hexagonal Co (space group P63/mmc), one sulfur atom captured by a single vacancy, FM state, S 12-fold coordinated to Co / RPBE / minimum S-Co distance 2.53 Å / off-centre distance of sulfur from the closest ideal cobalt site (vacated) 0.00 Å